In2GaP3 (P3m1), +1.5% uniaxial strain along [0001], other dimensions held by DFT (LDA) → electron effective mass m* 0.05 m₀